First-principles data

crystal & symmetry & system & method & result \\
\hline
monoclinic cadmium beryllium telluride Cd$_{2}$BeTe$_{3}$ & P2$_{1}$/c & - & r2SCAN+rVV10 & total magnetic moment per atom 0.00 μ_B/atom \\
orthorhombic calcium zirconium oxide Ca$_{2}$ZrO$_{4}$ & Pmc2$_{1}$ & - & r²SCAN & G-modulus 64 GPa; Young modulus 164 GPa \\
triclinic LiHgZn$_{3}$InS$_{6}$ & P1 & - & r²SCAN & total magnetic moment per atom 0.00 μ_B/atom \\
triclinic copper(I) vanadate & P$\bar{1}$ & - & r2SCAN+U & incompressibility 112 GPa \\
(10$\bar{2}$) triclinic Cu$_{3}$B$_{2}$O$_{6}$ surface & P$\bar{1}$ & - & r2SCAN+U+rVV10 & γ$_{surf}$ 0.36 J/m2 \\
(0001) rhombohedral Li$_{2}$Zr$_{3}$Ta$_{2}$C$_{4}$N$_{2}$ surface & R$\bar{3}$m & - & r²SCAN & WF 1.62 eV \\
Ti3O3N2 & Cmc21 & Al on Ti's site & r2SCAN, against HSE06's band edges & donor level below the CBM 1.57 eV; acceptor ionisation energy (E$_{A}$ − E$_{V}$) 1.19 eV; energy separation between the deepest defect level and the nearest band edge 1.19 eV \\
monoclinic Si$_{17}$O$_{6}$N$_{14}$ & P2$_{1}$ & compare: mixture & LDA & LDA-calculated energy gap 1.48 eV \\
orthorhombic Hf$_{2}$B$_{2}$O$_{7}$ & Pnma & - & r2SCAN, of the electrons alone, at long wavelengths & refractive index (RI) 1.981; birefringence Δn 0.044 \\
orthorhombic manganese tantalum nitride Mn$_{2}$TaN$_{3}$ & Cmc2$_{1}$ & - & r²SCAN & maximum local magnetic moment 3.73 μB; magnetization 0.00 T; energetic preference for ferromagnetism over the lowest-lying alternative ordering -263 meV per magnetic atom \\
TaCoSi & F-43m & interstitial H & r²SCAN & binding energy of a single interstitial H atom -1.38 eV; change in cell volume induced by one extra hydrogen atom 2.3 Å3; change in total magnetic moment of the cell on adding one H atom 0.00 μB \\
triclinic Mg$_{2}$Tc(BF$_{4}$)$_{6}$ & P$\bar{1}$ & - & r2SCAN+rVV10 & G-modulus 14 GPa; Young modulus 35 GPa \\